Simulation summary

formula, space group, system, theory, E(ε) − E(0) [meV/atom], "σ (uniaxial, tension positive) [GPa]"
Y3RhAgPdGa3, P-6, "+1.5% uniaxial strain along [11-20], other dimensions held", CHGNet 0.3.0 (machine-learned potential), 1.021, 1.043